First-principles data

Task: estimate the PBEsol ΔSCF on r2SCAN+rVV10 geometries result for a surface Ru atom (bonded to 9 Ru, and to Cl of the adsorbate; level with the adsorbate-free surface's top heavy atom; one of 9 alike) beside reacted GeCl4 (split into ClGe (on Ru) and 3 × Cl (on Ru)) on adsorbate-free Ru(0001) (coverage = 0.99/nm2) (remark: its lab check passed, but had no case like this; other products may be lower).
Answer: Ru 3d5/2 BE (vs. E_F, one-point calibration to experiment) 279.79 eV and ΔE_B(Ru 3d5/2) relative to the substrate line -0.20 eV